amorphous oxide of Ga and Zn in the atomic ratio 1:1, Zn atom (bonded to 4 O; 2.85 Å from the defect) at interstitial H (charge -1; as a hydroxyl; nearest metals Zn at 2.3 Å, Zn at 2.4 Å, Ga at 2.6 Å, Zn at 2.9 Å and Ga at 2.9 Å)
functional: LAK on r2SCAN geometries
remark: such values missed their lab check; a learned potential made the glass; metals trap two of the electrons; includes a lasting rearrangement of the glass
⁶⁷Zn quadrupole coupling C_Q (eQV_zz/h): 23.2 MHz